DFT results

Task: estimate the r²SCAN result for Ti4GaC2Bi in P-6m2.
Answer: reflectance (450 nm) 42 %, reflectance (550 nm) 50 %, reflectance (633 nm) 55 % and reflectance (650 nm) 56 %